{"formula": "the reaction Al(N(CH3)2)F2* → Al(N(CH3)2)F* + F* on Al/Ru-terminated RuAl(110)", "xc": "RPBE//rev-vdW-DF2", "remark": "this method puts whole depositions too far uphill", "ΔE_rxn (species adsorbed separately) [eV]": 0.62}
{"formula": "elementary step H2* → 2 H* on the Al/Rh-terminated (110) surface of RhAl bearing 3.0 preadsorbed N(CH3)2 per nm²", "case": "supercell area of 1.01 nm²", "xc": "r²SCAN+rVV10//rev-vdW-DF2", "remark": "not checked against measurements; it may split as it lands", "ΔE_rxn (species adsorbed separately) [eV]": -0.72}